Q: What does r2SCAN give for interstitial oxygen at the coincidence boundary between the (110) face of tetragonal MoSi2 and the Ti-terminated TiN(111) surface (one impurity atom per 0.71 nm², near-coincidence match of 4:9 surface cells, in-plane rotation 0.1°, misfit accommodated by straining TiN 0.9% and 0.6%) (remark: not checked against measurements; an idealized interface, with no sites tried inside the TiN; the conductor would break within itself first)?
A: The free-surface segregation energy (interstitial, bulk MoSi2 reference, solute on the MoSi2 fracture face, negative = binding) is -4.77 eV.

Task: estimate the r2SCAN result for F incorporated interstitially at the interface of a commensurate heterostructure of tetragonal MoSi2(110) and Ta-terminated WC-type TaN(0001) (one impurity atom per 0.71 nm², near-coincidence match of 4:9 surface cells, in-plane rotation 0.1°, misfit accommodated by straining TaN 2.8% and 2.5%) (remark: not checked against measurements; an idealized interface, with no sites tried inside the TaN; the host has moments that may be an artifact; the conductor would break within itself first).
Answer: free-surface segregation energy (interstitial, bulk MoSi2 reference, solute on the MoSi2 fracture face, negative = binding) -6.37 eV